Calculated properties

KNaUF6 (space group P-3); r2SCAN+U; sizes of spin moments (with spin-orbit coupling, U) 1.60 μB
IrO₂H₅Cl₆ (space group C2/c); r2SCAN+rVV10; sizes of spin moments (with spin-orbit coupling, Ir) 0.72 μB
AuSe4S2Cl2 (space group P-1); r2SCAN+rVV10; sizes of spin moments (with spin-orbit coupling, Au) 0.32 μB
Pu2SiO5 (space group C2/c); r2SCAN+U; sizes of spin moments (with spin-orbit coupling, Pu) 4.23 μB
Ta-Cr-Mn compound Ta₅Cr₄Mn (space group P4/mmm); r2SCAN meta-GGA; sizes of spin moments (with spin-orbit coupling, Cr) 0.99 μB
ThPu₂F₁₁ (thorium plutonium fluoride) (space group Ibam); r2SCAN+U; sizes of spin moments (with spin-orbit coupling, Pu) 3.79 μB; net spin moment (with spin-orbit coupling) 8.68 μB per formula unit
IrCsTeO₆ (space group Imma); r2SCAN meta-GGA; sizes of spin moments (with spin-orbit coupling, Ir) 0.59 μB
Bi₂CoPtO₈ (bismuth cobalt platinum oxide) (space group Cmmm); r2SCAN+U; sizes of spin moments (with spin-orbit coupling, Co) 2.50 μB